Calculated properties

- NaNi₄H₈ (I4̄m2), (110) facet, spin polarization neglected: r²SCAN surface energy 0.48 J m⁻²
- Zr₃Zn₂O (P4₁32), (110) facet: r²SCAN surface energy 1.69 J m⁻²
- TaMo₂Be₂ (P4/mbm), (110) facet: r²SCAN surface energy 3.23 J m⁻²
- Sr₂CaGe₂N₂ (P2₁/m), (101) facet: r²SCAN surface energy 0.89 J m⁻²
- Ti₄SiC₂ (Cmcm), (023) facet: r²SCAN surface energy 2.34 J m⁻²
- Y₁₁Ge₁₀ (I4/mmm), (213) facet: r²SCAN surface energy 1.17 J m⁻²
- Y₁₀In₃Bi₃ (P6̄2m), (0001) facet: GGA-PBEsol surface energy 0.94 J m⁻²
- orthorhombic Gd₂TiO₅, (010) facet: r²SCAN+U surface energy 1.10 J m⁻²
- Fe₃Co₄ (I4/mmm), (110) facet: r²SCAN surface energy 2.69 J m⁻²
- Ti₃GaC (Cmcm), (130) facet: r²SCAN surface energy 2.07 J m⁻²
- thortveitite-type In2Ge2O7 (C2/m), (132) surface: r²SCAN surface energy 1.18 J m⁻²
- La6WO12 (R-3), (0001) surface: r²SCAN+rVV10 surface energy 0.87 J m⁻²
- C40 NbSi₂, (213̄0) facet: r²SCAN surface energy 2.25 J m⁻²
- Au8SnS6 (Pna21), (110) surface: r²SCAN (remark: perhaps lowered by a distortion) surface energy 0.31 J m⁻²
- Bi₂SeS₂ (R3̄m), (0001) facet: r²SCAN+D4 surface energy 0.12 J m⁻²
- Ba₂In₂Se₅ (Pbca), (101) facet: r²SCAN (remark: perhaps lowered by a distortion) surface energy 0.49 J m⁻²
- wurtz-stannite Ag₂CdSiS₄, (230) facet: r²SCAN (remark: perhaps lowered by a distortion) surface energy 0.29 J m⁻²
- CaCu₂O₄ (I4₁/a), (101) facet: r²SCAN (remark: may be polar) surface energy 1.60 J m⁻²
- ScAsTe (Pnma), (101) facet: r²SCAN+D4 surface energy 0.67 J m⁻²
- HoFe₂Si₂ (I4/mmm), (116) facet: r²SCAN surface energy 1.86 J m⁻²
- SbTeS₃ (P2₁/m), (311̄) facet: r²SCAN+rVV10 (remark: perhaps lowered by a distortion) surface energy 0.10 J m⁻²
- orthorhombic CaTiO3 (Pnma), (100) surface: r²SCAN+rVV10 surface energy 1.37 J m⁻²
- Li3Ni2Al3 (P-62m), (10-10) surface: r²SCAN surface energy 1.20 J m⁻²
- SrGaGe (P63/mmc), (10-13) surface: r²SCAN surface energy 0.69 J m⁻²
- η′-Cu₆Sn₅, (132) facet: r²SCAN surface energy 0.84 J m⁻²
- RbCd4As3 (R-3m), (10-14) surface: r²SCAN surface energy 0.32 J m⁻²
- SrCuScTe3 (Pnma), (101) surface: r²SCAN surface energy 0.36 J m⁻²
- Pd₂In₃ (P3̄m1), (011̄2) facet: r²SCAN surface energy 1.03 J m⁻²
- Dy₂RhGa₃ (Cm), (201̄) facet: r²SCAN surface energy 1.03 J m⁻²
- CaGa₂Te₄ (I422), (100) facet: r²SCAN+rVV10 surface energy 0.31 J m⁻²
- Ca₂Au₁₀Bi₃ (R3m), (011̄2) facet: r²SCAN+rVV10 surface energy 1.03 J m⁻²
- BiScO₄ (P2/c), (110) facet: r²SCAN+rVV10 surface energy 1.23 J m⁻²